Calculated properties

- WCoAl [P3$_1$12, trigonal], (0001)-oriented surface, 8.5 Å thin film: EAM (force field) specific surface energy 1.60 J m-2
- rocksalt ScBi [Fm$\bar{3}$m, cubic], (0 0 1)-oriented surface, 14.9 Å thin film: MS2 (remark: doubtful: it includes the strain energy of another functional's geometry) specific surface energy 0.60 J m-2
- corundum-type Ga$_2$O$_3$, (0001)-oriented surface, 4.5 Å thin film: PBEsol+D3 (remark: doubtful: it includes the strain energy of another functional's geometry) specific surface energy 1.76 J m-2
- ThRh$_2$Si$_2$ [I4/mmm, tetragonal], (1 0 0)-oriented surface, 8.1 Å thin film: DFT-PBEsol specific surface energy 2.02 J m-2
- MgZn$_2$O$_3$ [Cmc2$_1$, orthorhombic], (1 0 0)-oriented surface, 9.7 Å thin film: SevenNet-0+D3(BJ) (machine-learned potential) specific surface energy 1.24 J m-2
- LaRu2As2 [I4/mmm], (100) surface, 4.2 Å film: PET-OMAD-S (machine-learned potential) specific surface energy 1.30 J m-2
- HfZrTi$_2$O$_8$ [I$\bar{4}$m2, tetragonal], (1 0 0)-oriented surface, 6.8 Å thin film: PET-OMat-S (machine-learned potential) specific surface energy 0.67 J m-2
- Sn$_2$CGe [P6$_3$mc, hexagonal], (10$\bar{1}$0)-oriented surface, 16.9 Å thin film: DFT-PBE (remark: doubtful: it includes the strain energy of another functional's geometry) specific surface energy 0.31 J m-2
- Zr$_2$PtNiSn$_2$ [R3m, rhombohedral], (11$\bar{2}$0)-oriented surface, 8.9 Å thin film: MACE-MPA-0 (machine-learned potential) specific surface energy 1.55 J m-2
- B2 MgAg, (1 1 0)-oriented surface, 11.6 Å thin film: PET-MAD-S 1.6 (machine-learned potential) specific surface energy 0.98 J m-2
- GaAl2As3 [Imm2], (010) surface, 18.1 Å film: PBE+D4 specific surface energy 1.02 J m-2
- RuIr [P$\bar{6}$m2, hexagonal], (11$\bar{2}$0)-oriented surface, 8.1 Å thin film: BLYP (remark: doubtful: it includes the strain energy of another functional's geometry) specific surface energy 2.41 J m-2